Simulation summary

ordered Sn$_{0.1}$Ge$_{0.9}$ (#4), pair: Ge Sn by PET-MAD, in a cluster expansion on structures that the potential relaxed and DFT didn't (remark: not scaled to DFT) → antisite fraction at 1000 K (MLIP cluster expansion scaled to DFT) 90 %, E$_{ord}$ (MLIP-CE, scaled to DFT) 3 meV atom⁻¹